Calculated properties

## amorphous HfO₂ surface with an OH density of 6.7 nm⁻², reaction O-H* + HfCp(NMe2)3 → O-Hf(C5H5)(NMe2)2* + HNMe2 (HfCp(NMe2)3 = (cyclopentadienyl)tris(dimethylamido)hafnium) at a full inhibitor layer of 3-hexyne (bound by hexyne + H* → C6H11*; 2.5 per nm²), 1.19 nm² periodic slab model
rev-vdW-DF2//r2SCAN+rVV10 results
remark: not checked against measurements; a surface atom is drawn up, over an unknown barrier; an unconfirmed saddle; one patch of a glass that a learned potential made
saddle-point energy relative to the isolated reactants: 1.54 eV
reaction barrier from the adsorbed state: 2.23 eV
shift of the transition-state energy by the inhibitor, inhibited less uninhibited surface, each at its best site: 2.94 eV

## Si(CH₃)₃* dissociation into Si(CH₃)₂* and CH₃* on Ni(111)
harmonic transition-state theory on r2SCAN+rVV10//rev-vdW-DF2 results
remark: the same calculation in rev-vdW-DF2 missed its lab check on barriers
log10(k_f/s⁻¹) at 200 °C: 9.1
log10(k_f/s⁻¹) at 300 °C: 9.5
log10(k_f/s⁻¹) at 400 °C: 9.9
log10 of the reverse rate constant in s⁻¹ at 300 °C, per site at unit coverages: 7.0

## a-InGaZnO₄ at a low density of 5.53 g/cm³, In atom (bonded to 6 O at 2.09 to 2.59 Å), quenched, defect-free, sample ID 4
LAK on r2SCAN geometries results
remark: such values missed their lab check, which had only other elements; a learned potential made the glass
C_Q(¹¹⁵In): -188 MHz

## cyclo[CCCHCHCH]/Al₃Ta(110) adsorption system (Al-terminated surface)
RPBE//rev-vdW-DF2 results
remark: the same calculation in rev-vdW-DF2 missed its lab check
formation energy with CH₄(g) and H₂(g) as reference states: 7.65 eV

## transition state of the gas-phase oxygen transfer RhCl(CO) + N2O → RhOCl(CO) + N2, triplet channel
ωB97X-D3(BJ) results
total spin population on the atoms of the first reactant: 1.55

## Si(001) 2×1 surface, H-terminated away from the reaction site, with one C atom in the nearest top-layer site of the same kind not bonded to the reaction site, reaction SiHCl3(g) → SiHCl2* + Cl* (dissociative adsorption) at the two atoms of one dimer (bare Si and bare Si), 2.36 nm² simulation cell
transition-state theory on HSE06-D3(BJ)//r2SCAN+rVV10 with a ωB97M-V cluster correction results
remark: r2SCAN+rVV10 missed its lab check on barriers
log10(rate/s⁻¹) per free site from the gas at 1 Torr, 400 °C: 2.7
log10(rate/s⁻¹) per free site from the gas at 1 Torr, 600 °C: 2.4
log10(rate/s⁻¹) per free site from the gas at 1 Torr, 800 °C: 2.3
log10(rate/s⁻¹) per free site from the gas at 1 Torr, 1000 °C: 2.3
log k (base 10, s⁻¹) referenced to the adsorbed state, T = 400 °C: 9.7
log k (base 10, s⁻¹) referenced to the adsorbed state, T = 600 °C: 10.2

## gas-phase formation of Ga(C₂H₅)₂Cl and SiH₂ClCH₂CH₃ from Ga(C₂H₅)₃ and SiH₂Cl₂ via ligand exchange
ωB97X-D3(BJ) results
reaction entropy ΔS_r (298 K, 1 bar): 9.8 J/(mol K)
change in zero-point energy on reaction: 3.7 kJ mol⁻¹

## clean Cu(111), C atom (bonded to 3 H and Si; one of 3 alike) of intact adsorbed SiMe3(NMe2), adsorbate coverage of 1.14 per nm²
PBEsol ΔSCF on r2SCAN+rVV10 geometries results
remark: not checked against measurements; the hole is probably overscreened in this small cell
C 1s binding energy plus the adsorbate-free surface's work function, minus the 1s binding energy of C bonded to 3 H and one Si in gas-phase Me3SiNMe2: -0.75 eV